DFT results

Calculations on HfNiBi (F-43m) (-3% biaxial strain in the (110) plane) with r2SCAN yield a mean atomic volume of 19.5 Å³/atom.
With PBEsol, we obtain for Hf4ZnP (I422) an electronic DOS in a window of about ±0.2 eV centered on the Fermi energy of 0.808 states/eV per atom, a VRH shear modulus G of 76.64 GPa, a VRH Young's modulus of 194.5 GPa, a C11 of 213.7 GPa, a C12 of 110.0 GPa and a C13 of 95.63 GPa.
Calculations on In7P4As3 (R3m) with r2SCAN yield a m_h* (harmonic average over directions) of 0.104 m0.
Calculations on ordered GaSn₀.₅Ge₀.₅Se (R3m) with r²SCAN+rVV10 yield a bulk modulus K of 35 GPa.
With HSE12s, we obtain for Pt2Mo-type VNi₂ a calculated energy gap of 0.00 eV.
With PBEsol, we obtain for Li2CdSnSe2Te2 (C2) a bulk modulus K of 31 GPa.
With LDA, we obtain for AuIn₂Sn₂Sb (R-3m) an electronic DOS in a window of about ±0.2 eV centered on the Fermi energy of 0.390 states/eV per atom.
Calculations on Ag₂Co₅ (I4/mmm) with MACE-MPA-0 (machine-learned potential) yield a wavenumber of the lowest-lying optical phonon at the Brillouin zone centre (negative if imaginary) of 59.80 cm-1.
With PET-OMat-S (machine-learned potential), we obtain for HgSnN₂ (I-42d) a VRH shear modulus G of 43.51 GPa, a VRH Young's modulus of 115.0 GPa, a C11 of 142.3 GPa, a C12 of 88.98 GPa, a C13 of 91.63 GPa and a C33 of 139.3 GPa.
With optPBE-vdW, we obtain for KAg₂PTe₄ (I-42m) a mean atomic volume of 33.2 Å³/atom.
Calculations on Ru4CuPtAl6 (C2/m) with r2SCAN yield an average distance from Pt to its 14 nearest neighbors of 2.765 Å and an average distance from Cu to its 14 nearest neighbors of 2.759 Å.
Calculations on RbTl₂NbSe₄ (I-42m) (at 3 GPa) with PBEsol yield a mean atomic volume of 27.8 Å³/atom.